Simulation summary

When KPt2Be2 (I4/mmm) is calculated with r2SCAN, the formation energy is -0.4 eV atom⁻¹.